## Zr2N2O in C2/m, monoclinic, +1% biaxial strain in the (100) plane
PBEsol results
elastic strain energy: 2.579 meV/atom
avg. in-plane stress (+ = tension): 3.450 GPa